Calculated properties

When a tungsten-on-scandium substitution (WSc) (site 1 of 2) in cubic Sc2O3 in No. 206 (site fraction 1/16) is calculated with AM05, the total spin magnetic moment of the cell is 3 μB and the highest spin magnetic moment among all atomic sites is 1.996 μB.